Calculated properties

* Sc5Bi4Te (space group I4/m), (100) surface, 9.3 Å film: r2SCAN+SOC work function 3.81 eV
* Pt3Ni5 (space group #65), neutral interstitial oxygen (O_i), 32-atom cell, Pt-rich: r2SCAN+rVV10 (remark: doubtful: it includes the strain energy of another functional's geometry) formation energy -0.07 eV
* Ir2W2PO9 (space group #8), far pair: r2SCAN lattice constant a 13.54 Å, lattice constant b 7.504 Å, lattice constant c 8.712 Å, shortest distance between the two P atoms 4.634 Å
* Mg6CdZnO8 (space group Cmmm), neutral O vacancy (next to 5 Mg and 1 Zn), 32-atom cell, from the pure elements: HSE06 (remark: doubtful: it includes the strain energy of another functional's geometry) formation energy 6.25 eV
* CuAlSe2 (space group P42/m), (101) surface, 4.2 Å film: GW (G0W0@PBEsol) calculated band gap 3.79 eV; vs measured: bulk CuAlSe2 (chalcopyrite, I-42d): band gap 2.67 eV
* γ-Ti3O5 (space group C2/c), Hf substituting for Ti (site 2 of 2), 1 in 12: r2SCAN (remark: doubtful) substitution energy -0.55 eV
* AgTlI2(100) (space group #140), 8.2 Å film: sX-LDA calculated band gap 2.29 eV
* Y2Sb (space group P4/nmm), (001) surface, 8.4 Å film: PBEsol calculated band gap 0.00 eV